Computed values

Within PBEsol, the band of the antisymmetric Si-O stretch of O bonded to two Si (one mode per cell) at the reacting site after the step O-SiMe3* + Si2Cl6 → O-Si(SiCl3)Cl2* + SiMe3Cl (earlier: SiMe3(NMe2) binds at O-H and loses NMe2 as HNMe2; SiCl3 = trichlorosilyl) on α-cristobalite SiO2(101) with 4.9 single silanols per nm² (1.6 nm² cell) (remark: not checked against measurements; the product may have lower forms; rough, from few k-points) is found to have an infrared intensity per cell, sum of the two in-plane polarizations of 10 km/mol.